First-principles data

When S1 Se3 Sr4 (R-3m) is calculated with Boltzmann equation in r2SCAN+rVV10, the fractional contribution of intermode tunnelling to κ_ph at T = 300 K from the phonon Boltzmann equation in r2SCAN is 2.00 %, the anisotropy factor κ_lat(max)/κ_lat(min) at T = 300 K from the BTE with the r2SCAN meta-GGA is 1.09, the lattice thermal conductivity along the least conductive direction at 300 K (BTE, r2SCAN) is 8.32 W/(m K), the mean relative spectral width of the phonon modes at 300 K from Boltzmann transport theory at the r²SCAN level is 0.80 % and the lattice thermal conductivity (κ_xx + κ_yy + κ_zz)/3 at 300 K (r2SCAN, BTE) is 8.82 W/(m K).
We ran DFT-r2SCAN on CaB2C2 (I4/mcm) and found that its ρ_calc is 2.70 g/cm3, its E_hull (compound itself excluded from the hull) is -68 meV atom⁻¹ and its E_coh is 6.36 eV/atom.